First-principles data

[HSE06 on r2SCAN geometries] amorphous-phase Ga₂O₃, O atom (bonded to 3 Ga; 3.30 Å from the defect) at interstitial H (charge +1; as a hydroxyl; nearest metals Ga at 2.5 Å, Ga at 2.6 Å, Ga at 2.6 Å, Ga at 3.2 Å and Ga at 3.3 Å) (remark: such values missed their lab check; a learned potential made the glass): electric quadrupole coupling constant C_Q of the O-17 nucleus = 3.31 MHz
[HSE06 on r2SCAN geometries] amorphous oxide with a metal composition of In:Ga:Zn = 2:3:1, O atom (bonded to 2 In and 2 Ga; 2.82 Å from the defect) at interstitial H (charge -1; as a hydroxyl; nearest metals Ga at 2.4 Å, In at 2.6 Å, Ga at 2.6 Å, In at 3.0 Å and Zn at 3.1 Å) (remark: such values missed their lab check; a learned potential made the glass; metals trap two of the electrons, and in HSE06 such forms are almost never as stable as charge +1): electric quadrupole coupling constant C_Q of the O-17 nucleus = 2.94 MHz
[LAK on r2SCAN geometries] low-density a-InGaZnO₄ model with ρ = 4.75 g·cm⁻³, O atom (bonded to 2 In, 1 Ga and 1 Zn; 3.56 Å from the defect) at interstitial H (charge -1; as a hydroxyl; nearest metals Zn at 2.4 Å, In at 2.7 Å, In at 2.8 Å, Zn at 2.9 Å and In at 2.9 Å) (remark: such values missed their lab check; a learned potential made the glass; metals trap two of the electrons, and in HSE06 such forms are almost never as stable as charge +1; includes a lasting rearrangement of the glass): electric quadrupole coupling constant C_Q of the O-17 nucleus = 3.79 MHz
[r²SCAN] amorphous In-Ga-Zn oxide (In:Ga:Zn = 1:1:4), O atom (bonded to 2 In and 2 Zn; 2.78 Å from the defect) at an O vacancy holding one H (charge +1; as H on metal; the missing O was bonded to 1 In and 3 Zn; nearest metals Zn at 1.9 Å, Zn at 1.9 Å, Zn at 1.9 Å, In at 2.4 Å and Zn at 3.4 Å) (remark: such values missed their lab check; a learned potential made the glass; the sign means little, as η is near 1): electric quadrupole coupling constant C_Q of the O-17 nucleus = -2.14 MHz, electric field gradient asymmetry parameter = 0.90
[r²SCAN] amorphous In-Zn oxide (In:Zn = 1:5), O atom (bonded to 1 In and 3 Zn; 3.94 Å from the defect) at an O vacancy (charge 0; the missing O was bonded to 3 In; nearest metals In at 1.8 Å, In at 1.9 Å, In at 2.3 Å, Zn at 3.1 Å and Zn at 3.2 Å) (remark: such values missed their lab check; a learned potential made the glass): electric quadrupole coupling constant C_Q of the O-17 nucleus = -2.72 MHz, electric field gradient asymmetry parameter = 0.75
[r²SCAN] amorphous In-Ga-Zn oxide (In:Ga:Zn = 2:1:1), O atom (neighbours Zn at 1.96 Å (which has 4 O), Zn at 2.23 Å (5 O), In at 2.24 Å (4 O), In at 2.28 Å (6 O); 2.89 Å from the defect) at an O vacancy holding one H (charge +1; as H on metal; the missing O was bonded to 2 In and 1 Ga; nearest metals In at 2.1 Å, In at 2.4 Å, Zn at 2.6 Å, Ga at 2.7 Å and Zn at 3.1 Å) (remark: such values missed their lab check; a learned potential made the glass; the sign means little, as η is near 1): electric quadrupole coupling constant C_Q of the O-17 nucleus = 1.02 MHz, electric field gradient asymmetry parameter = 0.97
[r²SCAN] amorphous oxide with a metal composition of In:Ga:Zn = 3:1:2, O atom (bonded to 1 In and 3 Zn; 3.89 Å from the defect) at an O vacancy holding one H (charge +1; as H on metal; the missing O was bonded to 2 In and 1 Ga; nearest metals Ga at 1.8 Å, In at 2.2 Å, In at 2.4 Å, Ga at 3.4 Å and Zn at 3.5 Å) (remark: such values missed their lab check; a learned potential made the glass; the sign means little, as η is near 1): electric quadrupole coupling constant C_Q of the O-17 nucleus = 2.77 MHz, electric field gradient asymmetry parameter = 0.91
[r²SCAN] amorphous oxide with a metal composition of In:Ga:Zn = 1:3:2, O atom (bonded to 3 Ga; 3.59 Å from the defect) at an O vacancy holding two H (charge 0; as two H on metals; the missing O was bonded to 1 In, 1 Ga and 2 Zn; nearest metals Zn at 1.7 Å, Ga at 1.9 Å, Zn at 2.3 Å, In at 2.4 Å and Zn at 3.5 Å) (remark: such values missed their lab check; a learned potential made the glass): electric quadrupole coupling constant C_Q of the O-17 nucleus = 5.39 MHz, electric field gradient asymmetry parameter = 0.32
[r²SCAN] amorphous oxide with a metal composition of In:Ga:Zn = 5:1:3, O atom (bonded to 2 In and 2 Zn; 3.04 Å from the defect) at an O vacancy (charge 0; the missing O was bonded to 2 In and 2 Zn; nearest metals Zn at 1.7 Å, Zn at 1.8 Å, In at 2.4 Å, In at 2.7 Å and Zn at 2.7 Å) (remark: such values missed their lab check; a learned potential made the glass): electric quadrupole coupling constant C_Q of the O-17 nucleus = -1.91 MHz, electric field gradient asymmetry parameter = 0.66
[HSE06 on r2SCAN geometries] amorphous In-Ga oxide (In:Ga = 1:1), O atom (bonded to 3 In and 1 Ga at 1.87 to 2.30 Å), defect-free, quenched sample 1 (remark: such values missed their lab check; a learned potential made the glass): electric quadrupole coupling constant C_Q of the O-17 nucleus = -1.87 MHz
[LAK on r2SCAN geometries] amorphous oxide with a metal composition of In:Ga:Zn = 4:1:1, O atom (bonded to 4 In at 2.16 to 2.26 Å), defect-free, melt-quenched sample 2 (remark: such values missed their lab check; a learned potential made the glass): electric quadrupole coupling constant C_Q of the O-17 nucleus = 1.71 MHz
[HSE06 on r2SCAN geometries] amorphous In-Ga-Zn oxide (In:Ga:Zn = 4:2:3), O atom (bonded to 4 Zn; 3.80 Å from the defect) at interstitial H (charge +1; as a hydroxyl; nearest metals Zn at 2.4 Å, Zn at 2.5 Å, Zn at 2.6 Å, In at 2.8 Å and In at 3.6 Å) (remark: such values missed their lab check; a learned potential made the glass; includes a lasting rearrangement of the glass): electric quadrupole coupling constant C_Q of the O-17 nucleus = 2.09 MHz
[LAK on r2SCAN geometries] amorphous oxide with a metal composition of In:Ga:Zn = 10:1:1, O atom (neighbours In at 2.08 Å (which has 6 O), In at 2.18 Å (6 O), In at 2.26 Å (6 O), In at 2.63 Å (5 O); 2.6 Å from the defect) at an O vacancy (charge 0; the missing O was bonded to 2 In and 1 Zn; nearest metals In at 1.7 Å, In at 1.9 Å, Zn at 2.1 Å, In at 3.4 Å and In at 3.5 Å) (remark: such values missed their lab check; a learned potential made the glass; it may ionize in a larger cell): electric quadrupole coupling constant C_Q of the O-17 nucleus = 1.05 MHz, electric field gradient asymmetry parameter = 0.37
[r²SCAN] amorphous-phase In₂O₃, O atom (bonded to 4 In at 2.12 to 2.40 Å), defect-free, melt-quenched sample 1 (remark: such values missed their lab check; a learned potential made the glass; the sign means little, as η is near 1): electric quadrupole coupling constant C_Q of the O-17 nucleus = 1.96 MHz, electric field gradient asymmetry parameter = 0.95
[HSE06 on r2SCAN geometries] Ga-Zn-O in the amorphous phase (Ga:Zn at. ratio 1:5), O atom (bonded to 1 Ga and 3 Zn; 3.64 Å from the defect) at interstitial H (charge -1; as H on metal; nearest metals Zn at 1.7 Å, Zn at 2.0 Å, Zn at 2.2 Å, Zn at 3.0 Å and Ga at 3.2 Å) (remark: such values missed their lab check; a learned potential made the glass; usually not the lowest form at this charge): electric quadrupole coupling constant C_Q of the O-17 nucleus = 2.99 MHz
[LAK on r2SCAN geometries] amorphous In-Ga-Zn oxide (In:Ga:Zn = 2:2:1), O atom (of a hydroxyl; neighbours In at 2.20 Å (which has 5 O), In at 2.32 Å (4 O), In at 2.33 Å (6 O); H at 1.021 Å; 1.02 Å from the defect) at interstitial H (charge -1; as a hydroxyl; nearest metals In at 2.5 Å, In at 2.7 Å, Ga at 2.8 Å, In at 2.8 Å and In at 2.9 Å) (remark: such values missed their lab check; a learned potential made the glass; metals trap two of the electrons, and in HSE06 such forms are almost never as stable as charge +1; the sign means little, as η is near 1): electric quadrupole coupling constant C_Q of the O-17 nucleus = -3.18 MHz, electric field gradient asymmetry parameter = 0.95
[LAK on r2SCAN geometries] Ga-Zn-O in the amorphous phase (Ga:Zn at. ratio 1:2), O atom (bonded to 4 Zn; 3.27 Å from the defect) at an O vacancy (charge 0; the missing O was bonded to 2 Ga and 1 Zn; nearest metals Ga at 1.5 Å, Ga at 1.6 Å, Zn at 2.0 Å, Zn at 2.7 Å and Zn at 3.6 Å) (remark: such values missed their lab check; a learned potential made the glass): electric quadrupole coupling constant C_Q of the O-17 nucleus = 3.67 MHz
[r²SCAN] In-Zn-O in the amorphous phase (In:Zn at. ratio 1:2), O atom (bonded to 3 In and 1 Zn; to 2 In and 2 Zn without the defect; 3.84 Å from the defect) at an O vacancy holding one H (charge +1; as H on metal; the missing O was bonded to 1 In and 3 Zn; nearest metals Zn at 1.6 Å, Zn at 2.3 Å, In at 2.3 Å, Zn at 2.9 Å and Zn at 3.6 Å) (remark: such values missed their lab check; a learned potential made the glass; includes a lasting rearrangement of the glass): electric quadrupole coupling constant C_Q of the O-17 nucleus = 2.18 MHz, electric field gradient asymmetry parameter = 0.56
[LAK on r2SCAN geometries] amorphous oxide with a metal composition of In:Ga:Zn = 3:1:1, O atom (bonded to 1 In, 1 Ga and 2 Zn; 2.85 Å from the defect) at interstitial H (charge +1; as a hydroxyl; nearest metals Ga at 2.4 Å, Zn at 2.7 Å, Zn at 2.8 Å, Zn at 2.9 Å and Ga at 3.0 Å) (remark: such values missed their lab check; a learned potential made the glass): electric quadrupole coupling constant C_Q of the O-17 nucleus = 2.59 MHz
[HSE06 on r2SCAN geometries] amorphous Ga-Zn oxide (Ga:Zn = 2:1), O atom (bonded to 2 Ga and 1 Zn; 3.46 Å from the defect) at an O vacancy (charge 0; the missing O was bonded to 3 Ga; nearest metals Ga at 1.4 Å, Ga at 1.6 Å, Ga at 2.3 Å, Zn at 3.2 Å and Ga at 3.3 Å) (remark: such values missed their lab check; a learned potential made the glass): electric quadrupole coupling constant C_Q of the O-17 nucleus = 4.25 MHz
[r²SCAN] amorphous oxide with a metal composition of In:Ga:Zn = 5:1:6, O atom (bonded to 4 In at 2.06 to 2.29 Å), defect-free, melt-quenched sample 1 (remark: such values missed their lab check; a learned potential made the glass): electric quadrupole coupling constant C_Q of the O-17 nucleus = 2.67 MHz, electric field gradient asymmetry parameter = 0.41